{"compound": "PdNiTi2La", "space_group": "I4mm", "method": "DFT-r2SCAN", "lowest optical phonon at the zone centre (negative if imaginary) [cm⁻¹]": 107.2}